Simulation summary

We ran MACE-MPA-0 (machine-learned potential) on potarite (PdHg) (P4/mmm) and found that its modulus of rigidity (Hill average) is 29.69 GPa, its E_VRH is 81.86 GPa, its C11 is 137.6 GPa, its C12 is 91.18 GPa, its C13 is 106.2 GPa and its C33 is 129.1 GPa.